## clean (111)-oriented platinum surface, one impact of a neutral 6.8 eV Xe atom, incident at 30° from the normal, on a line that passes 0.41 Å from Pt at the top and 0.81 Å from Pt 2.3 Å below the top, slab at 0 K, depths below the host's highest atom, negative above it
r2SCAN molecular dynamics results
remark: one trajectory, not a mean
kinetic energy of the slab (at 1.3 fs): 0.00 eV
kinetic energy of the slab (at 24 fs): 0.00 eV
kinetic energy of the slab (at 44.4 fs): 0.00 eV
kinetic energy of the slab (at 65 fs): 0.00 eV
kinetic energy of the slab (at 86.5 fs): 0.08 eV
kinetic energy of the slab (at 101.9 fs): 1.32 eV

## Si(100)-(2×1) surface with all dimers doubly occupied by F (one per dimer atom), one impact of a neutral 25 eV Ar atom, incident along the normal, aimed at a point 0.1 Å from the highest Si atom, on a line that passes 0.59 Å from F 1.5 Å above the top and 0.10 Å from Si at the top, slab at 0 K, depths below the host's highest atom, negative above it
r2SCAN molecular dynamics results
remark: one trajectory, not a mean
kinetic energy of the slab (at 42.2 fs): 15.54 eV
kinetic energy of the slab (at 61.6 fs): 15.57 eV
kinetic energy of the slab (at 103.5 fs): 11.11 eV
kinetic energy of the slab (at 146.3 fs): 5.20 eV
kinetic energy of the slab (at 215.3 fs): 6.40 eV
kinetic energy of the slab (at 247.4 fs): 8.39 eV

## clean (100)-oriented tungsten surface, one impact of a neutral 8 eV He atom, normal impact, aim point at in-plane distances of 1.86 and 1.99 Å from two outermost-layer W atoms, sample at 0 K, depths referenced to the topmost host atom, negative outward
r2SCAN molecular dynamics results
remark: one trajectory, not a mean
kinetic energy of the slab (at 102.7 fs): 0.33 eV

## fluorinated monoclinic HfO2(-111), with 18.3 F per nm², one impact of a neutral 50 eV Ar atom, incident along the normal, aimed at a point 0.1 Å from the middle of the widest gap between the top atoms, on a line that passes 1.73 Å from F 1.0 Å above the top and 1.85 Å from F 0.3 Å above the top, slab at 0 K, depths below the host's highest atom, negative above it
r2SCAN molecular dynamics results
remark: one trajectory, not a mean
kinetic energy of the slab (at 0.8 fs): 0.00 eV
kinetic energy of the slab (at 5 fs): 0.00 eV
kinetic energy of the slab (at 9.2 fs): 0.00 eV
kinetic energy of the slab (at 13.4 fs): 0.11 eV
kinetic energy of the slab (at 17.8 fs): 0.90 eV
kinetic energy of the slab (at 23.1 fs): 7.38 eV